DFT results

Calculations on Al3 Ga1 In3 N7 (#160) with hybrid DFT (HSE06) yield a computed E_gap of 1.7 eV.
With r2SCAN+rVV10, we obtain for Pd2 Ru1 Si4 W2 (#156) a computed E_gap of 0.0 eV.
With r2SCAN0, we obtain for Ba2 La1 O6 Ru1 (#148) a computed E_gap of 3.6 eV.
With sX-LDA, we obtain for O6 Pb2 Sc1 Ta1 (#127) a computed E_gap of 2.4 eV.
Calculations on C10H7N3 (#2) (+2.4% equibiaxial strain in (010), other strain components zero) with HSE06+D3(BJ) yield a computed E_gap of 3.1 eV.
With rev-vdW-DF2, we obtain for C6 Fe1 Ge2 N6 (#147) (1 GPa) (remark: doubtful: the cells may differ in a second way, such as a distortion that only some of them made, so their differences needn't come from the stated change) a computed E_gap of 3.5 eV.
Calculations on C6H14P4O4Te2 (#2) (-2.4% (001) biaxial strain) with DD-r2SCANH yield a computed E_gap of 1.5 eV.
With DFT (LDA), we obtain for Si5Ge4Sn (Imm2) (remark: doubtful: the gap is so narrow that the bands may be crossed or inverted) a computed E_gap of 0.0 eV.
Calculations on Pd1 Ru6 (#166) with hybrid DFT (HSE06) yield a computed E_gap of 0.0 eV.
With mTASK, we obtain for Sn5SSe3Te (R3m) a computed E_gap of 0.5 eV.
With HISS, we obtain for Co1 Ru1 Si2 Zr2 (#12) a computed E_gap of 0.0 eV.
With PBE0-1/3, we obtain for F3 La1 (#59) a computed E_gap of 11.3 eV. Experiment gives F3 La1 (P-3c1) a band gap of 9.7 eV.
Calculations on MgCd3Te4 (I-42m) (+1.5% biaxial strain in the (110) plane, other dimensions held) with hybrid DFT (HSE06) yield a computed E_gap of 1.8 eV.
Calculations on CdZn3SnO6 (R3m) with TPSS yield a computed E_gap of 0.0 eV.
With hybrid DFT (HSE06), we obtain for TaCo5Zn4 (P4/mmm) (remark: doubtful: the cell isn't fully relaxed) a computed E_gap of 0.0 eV.
With HSEsol, we obtain for BiTaS4 (Pnna) a computed E_gap of 0.5 eV.